Compound, Symmetry, System, Theory, Remark, Result
wurtzite AlN, P63mc, "Ge on Al's site next to Zn on Al's site, charge 0, atom: Ge with 4 N at 1.83 to 1.89 Å, part of the defect", HSE06 ΔSCF on r2SCAN geometries, such values missed their lab check, Ge 2p core-level binding energy shift relative to substitutional Ge on the Al site in charge state +1 -0.63 eV
the gas-phase dissociation LaCl3(NHMe2) → LaCl2(NHMe2) + Cl, -, -, CCSD(T)//ωB97X-D3(BJ), not checked against measurements, energy required to break the bond at T = 0 K 5.63 eV